First-principles data

Q: What does SCAN+rVV10 give for the (101̄0) facet of Pd₆Sb₂P (No. 189) (slab thickness = 18.0 Å) (remark: doubtful: it includes the strain energy of another functional's geometry)?
A: The specific surface energy is 0.94 J/m².

Q: What does PET-OMAD-S (machine-learned potential) give for the (010) surface of SrAg2GaSn (Imm2) (4.5 Å film)?
A: The specific surface energy is 0.79 J/m².

Q: What does HLE17 give for HoH₂O₂Cl (No. 11)?
A: The magnetization M is 0.67 Bohr magnetons per atom.

Task: estimate the DFT-PBEsol result for IrB₃ (No. 187).
Answer: cell volume per atom 8.4 Å^3/atom

Task: estimate the DFT-r2SCAN result for Sc₂TiO₅ (No. 63).
Answer: cell volume per atom 12.5 Å^3/atom

Task: estimate the DFT-PBEsol result for Hg₅SeTe₄ (No. 82).
Answer: stiffness matrix element C44 21.02 GPa, νH 0.353, longitudinal sound speed in the polycrystalline material 2.806 km/s, aggregate shear-wave velocity VS 1.337 km/s and Debye temperature from elastic wave velocities 139.2 K

Q: What does TM give for the (1 0 0) facet of MgIrZn₂ (No. 119) (slab thickness = 3.8 Å)?
A: The E_vac − EF is 3.63 eV.

Q: What does DFT-PBEsol give for a neutral vacant Se site (VSe) (next to 2 Cr and 1 Hf) in Cr₃GaHfSe₈ (No. 160) (calculated in a cell of 26 atoms) (remark: doubtful: the moment doesn't fit the electron count, so bands are partly filled on this k-mesh)?
A: The average DOS within approximately ±0.4 eV of the Fermi level is 0.275 states/eV per atom, the spin polarisation near the Fermi level is 9.24 %, the net μ_spin per cell is 18.64 μB and the highest spin moment of any atom is 3.123 μB.

Task: estimate the rMS-RPBEl result for the (100) surface of CrAu8Ag2 (P-1) (9.8 Å film) (remark: not the ground state).
Answer: magnetization M 0.38 Bohr magnetons per atom

Task: estimate the HISS+SOC result for the (001) surface of Bi3GaO6 (P21/c) (12.2 Å film) (remark: doubtful: it includes the strain energy of another functional's geometry).
Answer: specific surface energy 0.40 J/m²

Task: estimate the GAM result for a neutral Hf-on-Rh antisite in HfZr2Rh2NiAl3 (Cm) (27-atom cell).
Answer: average DOS within approximately ±0.4 eV of the Fermi level 0.607 states/eV per atom

Task: estimate the PET-OMat-S (machine-learned potential) result for CuGa3Ge (P3121).
Answer: stiffness matrix element C44 18.65 GPa, ω_max(Γ) of the simulation cell 196.1 cm-1, mixing energy relative to CuGe₄ and CuGa₄ in the P3121 structure -17.26 meV/atom, νH 0.359, longitudinal sound speed in the polycrystalline material 3.632 km/s and aggregate shear-wave velocity VS 1.705 km/s

Q: What does r²SCAN+SOC give for Hf4SiC2 (Cmcm)?
A: The average DOS within approximately ±0.4 eV of the Fermi level is 0.369 states/eV per atom.

Q: What does DFT-PBEsol give for PdAuSnBi (No. 156)?
A: The cell volume per atom is 22.4 Å^3/atom.

Task: estimate the DFT-PBEsol result for InAlTe3 (P21/c).
Answer: theoretical direct band gap 0.673 eV

Task: estimate the r²SCAN+rVV10 result for ScTiIrNi (No. 216).
Answer: cell volume per atom 15.0 Å^3/atom

Task: estimate the DFT-HSE06 result for a neutral vacant Ni site (VNi) (6-fold site) in ScNiAl (No. 157) (27-atom simulation cell, with respect to the elemental phases) (remark: doubtful: it includes the strain energy of another functional's geometry).
Answer: formation enthalpy 1.19 eV

Q: What does r²SCAN-L give for a neutral vacant Li site (VLi) in LiTcF₆ (No. 225) (32-atom simulation cell, with respect to the elemental phases)?
A: The formation enthalpy is 4.57 eV.

Task: estimate the r²SCAN+SOC result for the (1 0 0) facet of Sc₂HfGe₂ (No. 127) (slab thickness = 14.2 Å).
Answer: E_vac − EF 3.58 eV

Q: What does DFT-r2SCAN give for Sr₃YPd₄ (No. 8)?
A: The E_form is -0.66 eV per atom.

Q: What does DFT-r2SCAN give for neutral antisite P on the N sublattice (PN) (site 5 of 7) in Ga₆Al₂N₇P (No. 156) (calculated in a cell of 48 atoms)?
A: The average outward breathing displacement of the defect's nearest neighbours is 0.303 Å and the maximum atomic displacement in the host lattice is 0.353 Å.

Task: estimate the DFT-PBEsol result for the (0 1 0) facet of HgZn₂S₃ (No. 43) (slab thickness = 11.7 Å).
Answer: specific surface energy 0.37 J/m²

Task: estimate the DFT-r2SCAN result for the (0001) surface of HfPd3 (R-3m) (18.3 Å film) (remark: doubtful).
Answer: E_vac − EF 4.82 eV

Q: What does DFT-HSE06 give for a (110) thin film of HfPd₂Sn (film thickness ~9 Å)?
A: The average DOS within approximately ±0.2 eV of the Fermi level is 0.409 states/eV per atom.